Compound; Symmetry; System; Method; Remark; Ionization potential [eV]
SnZnS2; #186; two-dimensional (2D) nanosheet, 1 layer thick; rVV10; doubtful; 4.2
(100) Tl2ZnSnSe4 surface; #121; 12.0 Å thin film; DFT-PBEsol; -; 5.5
Zn5SSe2Te2; Cm; (010) surface, 6.1 Å film; SOGGA; -; 5.5
(100) Cs2MnF2Cl4 surface; #139; 10.3 Å thin film; hybrid DFT (HSE06); -; 7.5